An O atom (bonded to 3 Ga; 2.15 Å from the defect) at an O vacancy (charge 0; the missing O was bonded to 3 Ga; nearest metals Ga at 1.3 Å, Ga at 1.7 Å, Ga at 2.4 Å, Ga at 3.3 Å and Ga at 3.7 Å) in amorphous Ga2O3 was studied in r²SCAN (remark: not checked against measurements; a learned potential made the glass; with the core hole its sign may differ), where its initial-state O 1s core-level binding energy shift relative to the O average in the defect-free film equals 0.51 eV and its initial-state O 1s core-level binding energy shift relative to the same atom in the defect-free structure equals 0.66 eV.

The ligand transfer Cl* + Hacac → acac* + HCl, which hands acac to a top Cu atom (originally bonded to 3 Cl) on CuCl(110) (1.60 nm^2 surface supercell) was studied in r2SCAN+rVV10 (remark: the product has a lower form; the whole slab distorted, so it may not be the real surface), where its ZPVE correction to ΔE_rxn (separated products relative to separated reactants) equals -0.15 eV.

Within HSE06 on r2SCAN+rVV10 geometries, an unsupported (100) nanosheet comprising 6 cationic layers of orthorhombic Pbcn-ZrO2 (indexing cell 5.0 Å × 5.6 Å × 5.2 Å, H2O uptake of 2 per 29 Å² per side) (remark: not checked against measurements) is found to have a bulk energy difference ΔE, parent phase minus monoclinic (P21/c) phase of 112.1 meV per cation.

Within RPBE//rev-vdW-DF2, the reaction Ir(MeCp)(chd)* + O* → Ir(cyclo[CH2CHCHCHCHCH])(MeCp)* + OH* on Ir(111) (chd: 1,3-cyclohexadiene) is found to have an energy barrier measured from the isolated adsorbed reactants of 0.84 eV.

the reaction PO* → O* + P* on Al-terminated RuAl(100) was studied in r2SCAN+rVV10//rev-vdW-DF2 (remark: the same calculation in rev-vdW-DF2 missed its lab check), where its forward barrier E_a,fwd, referenced to the adsorbed reactant equals 0.51 eV.

Within transition-state theory on rev-vdW-DF2//r2SCAN+rVV10, the reaction P(SiH3)3(g) + Cl* → P(SiH3)2* + SiH3Cl(g) (exchange with a surface group; the two bonds swap partners) at a surface Ge atom next to Ge on Cl-covered Si(001)-2×1 (periodic surface cell, 2.36 nm²) (remark: not checked against measurements) is found to have a log10 of the rate coefficient in s⁻¹ for crossing the barrier out of the adsorbed state at 800 °C of 5.1.

One CO molecule in standard-density a-SiO2 network prepared by the bond-switch technique (passing through a ring of 7 Si and 7 O at one periodic cell's bottleneck, centred 2.36 Å from the nearest atom of the undisturbed structure, closest contact 2.57 Å between C of the gas and O of the glass) was studied in r2SCAN on r2SCAN+rVV10 geometries (remark: not checked against measurements; the glass is a bond-switching model), where its gas permeation barrier, taken as the maximum insertion energy along the easiest path through the glass with respect to the free gas equals 0.65 eV and its E_a for diffusion (highest transition state on the easiest route through the glass vs. the most stable site) equals 0.71 eV.

The etch step (*Si)3Si• + PF5(g) → (*Si)3SiF + PF4(g) (the dangling bond taking F from PF5) on Si(111) with a monolayer of H (one on each outermost Si atom) (supercell cross-section 1.15 nm²) was studied in transition-state theory on RPBE//r2SCAN+rVV10 (remark: r2SCAN+rVV10 missed its lab check on barriers; semilocal DFT tends to lower or remove radicals' barriers), where its log10 of the reaction rate per free site in s⁻¹ from the gas phase at 1 Torr and 25 °C equals -11.4, its log10 of the reaction rate per free site in s⁻¹ from the gas phase at 1 Torr and 250 °C equals -5.4 and its log10 of the reaction rate per free site in s⁻¹ from the gas phase at 1 Torr and 600 °C equals -1.9.

the gas-phase ion-pair formation e⁻ + SiHMe2Cl → SiMe2Cl⁺ + H⁻ + e⁻ was studied in CCSD(T)//ωB97X-D3(BJ) (remark: not checked against measurements), where its thermodynamic threshold energy at 0 K equals 10.00 eV.

An interstitial P atom in corundum (Al2O3) (direction-averaged, defect charge +3, carrier-phonon scattering not included) was studied in r2SCAN + T-matrix and Boltzmann transport (remark: this method missed its lab check on dopants that give free carriers; the defect's scattering is probably a little low), where its defect concentration for a 10% reduction in lattice thermal conductivity at 300 K equals 1.9e+19 cm^-3 and its defect concentration for a 50% reduction in lattice thermal conductivity at 300 K equals 3.3e+20 cm^-3.

a free-standing (101) film of 8 cation layers cut from polar orthorhombic (Pca21) HfO2 (polar axis c, at -3% biaxial strain, with 1 × (OH⁻ added on the positive face and H⁺ added on the negative face) per 34 Å² cell) was studied in one-shot HSE06 on r2SCAN+rVV10 orbitals and geometries (remark: not checked against measurements; sensitive to the arrangement of H; the k-mesh can miss a band edge), where its ionization energy at the positive polar face equals 6.88 eV, its E_vac − E_VBM at the negative polar surface equals 6.80 eV, its P+ surface electron affinity equals 1.42 eV, its EA of the negatively polarized surface equals 1.33 eV and its calculated band gap E_g (counting any surface states) equals 5.5 eV.

Within B3LYP-D4/C-PCM, the oxidative attack of aqueous peroxyacetic acid on the Ge–Si bond of the Ge(OSiH3)3-SiH3 cluster used to model SiGe below its native oxide (1 M etchant, +3 explicit H2O, multi-step oxidation) (remark: this method missed its lab check; ωB97M-V's barriers for Ge and SiGe are far above those from measured etch rates) is found to have a ΔG(lower → upper point) at T = 25 °C using the barrier-determining pair from ωB97M-V of 43.1 kJ/mol.